Calculated properties

[DFT-r2SCAN] In5IrYb (space group P4/mmm): In 5s PDOS per atom integrated over occupied states = 1.0, DOS-weighted average of E − E_F over occupied In 5s states = -5.81 eV, In 5p PDOS per atom integrated over occupied states = 1.9, DOS-weighted average of E − E_F over occupied In 5p states = -3.35 eV